Simulation summary

crystal & case & theory & remark & result \\
\hline
the 180° domain wall on (21-30) in wurtzite ZnO & an IDB* with a kink every 2½ cells, whose step moves those kinks, at +1% biaxial strain across the polar axis & r2SCAN+rVV10 & not checked against measurements; small changes of the gap are unreliable & calculated bandgap (of a single domain, on the supercell's k-mesh) 1.22 eV; calculated bandgap (with the walls, on the supercell's k-mesh) 1.22 eV; E_VBM − E_VBM(single domain) 0.03 eV; change in conduction band minimum from the single-domain value 0.02 eV \\
Dy-doped rocksalt GaN with 8.33% of the cation sites substituted & stress-free, one quasi-random Ga44Dy4N48 cell & r2SCAN+rVV10 & this method missed its lab check & relative energy with respect to the wurtzite phase 756.7 meV per formula unit \\
4H polytype of SiC (P6₃mc) in which nitrogen occupies 1.56% of the carbon sites (7.6×10²⁰ dopants per cm³) & periodic array of neutral dopants, site beside 4 Si (quasi-cubic), at the undoped r2SCAN lattice, site symmetry 3m, no spin-orbit coupling & HSE06 on r2SCAN geometries & not checked against measurements; another form is close in energy, and other methods may prefer it & VBM shift upon doping, with host-core alignment -0.026 eV; fraction of spectral weight preserved at the valence band edge 97 %; fraction of the valence band edge state on nitrogen 0.4 %; shift of the conduction band minimum on doping, referenced to the host atomic cores -0.101 eV; conduction-band-edge spectral weight after doping 94 %; percentage contribution of nitrogen to the conduction band minimum (CBM) 1.9 % \\
loss of one H atom from adsorbed HCN to the surface, forming CN* and H*, on Si-terminated NiSi2(111) & - & harmonic transition-state theory on optB88-vdW//rev-vdW-DF2 & the same calculation in rev-vdW-DF2 missed its lab check on barriers & log₁₀ of the forward rate constant k_f (s⁻¹) at 200 °C 6.4; log₁₀ of the forward rate constant k_f (s⁻¹) at 300 °C 7.7; log₁₀ of the forward rate constant k_f (s⁻¹) at 400 °C 8.7; 300 °C reverse rate constant per site at unit coverages, log10(k/s⁻¹) 4.4; log10 of the reactive sticking coefficient at 300 °C -1.9 \\
gaseous MgI & name: magnesium monoiodide & ωB97M-V without VV10//ωB97X-D3(BJ) & not checked against measurements & static electronic polarizability (α_xx + α_yy + α_zz)/3 12.6 Å3 \\
amorphous InGaZnO4 & Zn atom (bonded to 4 O; 2.89 Å from the defect) at an O vacancy (charge 0; the missing O was bonded to 2 In and 1 Zn; nearest metals In at 1.8 Å, In at 1.8 Å, Zn at 2.9 Å, Zn at 3.4 Å and Ga at 3.6 Å) & LAK on r2SCAN geometries & such values missed their lab check; a learned potential made the glass & ⁶⁷Zn C_Q -18.5 MHz \\
vapor-phase reaction of the acetylacetonate complex Ir(acac) with CH3OH yielding IrH(CH3O)(acac) & acac: acetylacetonate & ωB97X-D3(BJ) & - & O–H distance in the product (broken bond) 2.49 Å; product Mayer bond order for the broken oxygen–hydrogen bond 0.00; distance between the newly bonded Ir and O atoms in the product 1.88 Å; Mayer bond order (MBO) of the newly formed Ir–O bond in the product 1.00; distance between the newly bonded Ir and H atoms in the product 1.55 Å; Mayer bond order (MBO) of the newly formed Ir–H bond in the product 0.98 \\
reaction Ir(acac)(CO)* → Ir(acac)* + CO* on Si-terminated IrSi(011) (axes b < a < c) & acac: acetylacetonate & r2SCAN+rVV10//rev-vdW-DF2 & this method puts whole depositions too far uphill & ΔE_r (each adsorbed species calculated separately) 1.34 eV \\
pristine (0001) facet of α-phase Al2O3 & surface Al atom (bonded to 3 O, and to C of the adsorbate; 0.4 Å above the adsorbate-free surface's top heavy atom) beside intact adsorbed GaMe3, coverage 0.73 per nm² & HSE06 ΔSCF on r2SCAN+rVV10 geometries & its lab check passed, but had no case like this; at best metastable, as a reacted form is lower & ΔE_B(Al 2p3/2) relative to the substrate line 0.02 eV \\
an isolated pair of neutral C and Ga atoms & lowest electronic state found, classical scattering by the repulsive part of the potential, by centre-of-mass energy & scalar-relativistic PBE0 & not checked against measurements & transport cross-section σ_tr at E = 100 eV 2.11 Å²; transport cross-section σ_tr at E = 300 eV 1.15 Å²; transport cross-section σ_tr at E = 1000 eV 0.547 Å²; transport cross-section σ_tr at E = 3000 eV 0.226 Å² \\
amorphous form of Ga2O3 & Ga atom (neighbours O at 1.89, 1.90, 2.00, 2.01 and 2.06 Å; nearest metal Ga at 2.96 Å; 2.02 Å from the defect) at an O vacancy (charge +1; the missing O was bonded to 3 Ga; nearest metals Ga at 1.7 Å, Ga at 1.9 Å, Ga at 2.0 Å, Ga at 3.1 Å and Ga at 3.4 Å) & LAK on r2SCAN geometries & not checked against measurements; a learned potential made the glass; the isotropic part lacks core polarization; this form is never the stable one in HSE06 & Ga-69 isotropic HFCC 108 MHz; principal value of A(⁶⁹Ga) with the smallest magnitude 100 MHz; intermediate-magnitude ⁶⁹Ga A-tensor principal component 100 MHz; largest-magnitude ⁶⁹Ga A-tensor principal component 123 MHz \\
reaction Ru(tmm)(CO)3(g) + 4 SiH2I2(g) → RuSi(s) + SiI4(g) + 2 C2H4(g) + 2 SiI2(g) + 3 CO(g) + 3 H2(g) & tmm: trimethylenemethane & optB88-vdW//rev-vdW-DF2 & this method missed its lab check, putting depositions too far uphill & ΔE_elec of reaction 3.92 eV; Δ_rG at 200 °C, p_i = 1 bar for every gas -0.26 eV; Δ_rG at 300 °C, p_i = 1 bar for every gas -1.07 eV; Δ_rG at 400 °C, p_i = 1 bar for every gas -1.87 eV \\